Computed values

At the DFT-LDA level, Na₂AgBi₃S₆ (C2/m) (remark: doubtful: it includes the strain energy of another functional's geometry) shows a ΔEf of -0.64 eV per atom. At the SCAN level, delta′-NbN (P63/mmc) shows a ΔEf of -1.34 eV per atom. Measurements on NbN (phase not stated) find a formation enthalpy of -59 kcal/mol (298 K). At the SevenNet-0 (machine-learned potential) level, RuCu₉Al₂ (P3̄m1) shows a ΔEf of -0.01 eV per atom. At the DFT-LDA level, Pd₃ZnO₄ (Pm3̄n) (remark: doubtful: it includes the strain energy of another functional's geometry) shows a ΔEf of -0.87 eV per atom. According to DFT-LDA, Ag₃Cu₃Sn₂ (Pm) has a ΔEf of 0.03 eV per atom. According to PET-OMat-S (machine-learned potential), Al3PAs2 (Cm) has a ΔEf of -0.52 eV per atom. At the rSCAN level, CuPt-ordered Ga2PAs (R3m) shows a ΔEf of -0.48 eV per atom. At the DFT-LDA level, AlB2N2P (Cm) shows a ΔEf of -0.68 eV per atom. At the PET-OMAD-S (machine-learned potential) level, CdHgZnTe₃ (Imm2) shows a ΔEf of -0.30 eV per atom. At the PBEsol+D3(BJ) level, Au₂C (P4₂/mnm) (remark: doubtful: it includes the strain energy of another functional's geometry) shows a ΔEf of 1.44 eV per atom. According to revTPSS, RhCu (Pmma) (remark: doubtful: it includes the strain energy of another functional's geometry) has a ΔEf of 0.15 eV per atom. At the r2SCAN meta-GGA level, VWO5 (I4mm) (remark: doubtful: it includes the strain energy of another functional's geometry) shows a ΔEf of -2.25 eV per atom. At the vdW-DF-cx level, willemite-II trisilicon tetranitride (I4̄3d) shows a ΔEf of -1.27 eV per atom. As measured, Si3N4 (β, P63) has a formation enthalpy of -827.8 kJ/mol. At the DFT (PBEsol) level, Hf₂ZrV₂O₁₀ (R3m) shows a ΔEf of -2.99 eV per atom. At the PBE+D3(BJ) level, W₂S₃Se (Pmc2₁) shows a ΔEf of -0.86 eV per atom. At the DFT-LDA level, tungstic oxide (Cmcm) shows a ΔEf of -2.53 eV per atom. In experiments on WO3 (yellow, P21/c), the formation enthalpy is -840 kJ/mol (298 K). According to MACE-MPA-0+D3(BJ) (machine-learned potential), MgZn₅O₆ (R3) has a ΔEf of -1.79 eV per atom. At the vdW-DF-C09 level, Sn₅C₃ (P4̄3m) shows a ΔEf of 0.96 eV per atom. At the DFT-LDA level, SiIn (F-43m) shows a ΔEf of 0.47 eV per atom. According to vdW-DF-cx, MoZrSe₄ (P6̄m2) has a ΔEf of -0.93 eV per atom. At the DFT (PBEsol) level, ZrMoN₂ (P3̄m1) (remark: doubtful: it includes the strain energy of another functional's geometry) shows a ΔEf of -1.04 eV per atom. According to MACE-MPA-0+D3(BJ) (machine-learned potential), Te₂Ta₂S₉ (Fdd2) has a ΔEf of -0.47 eV per atom. At the DFT (PBEsol) level, In₂AlP₂As (P3m1) shows a ΔEf of -0.27 eV per atom. At the PET-MAD-S 1.6 (machine-learned potential) level, Ge₈S₃Se₅ (C2/m) shows a ΔEf of -0.15 eV per atom.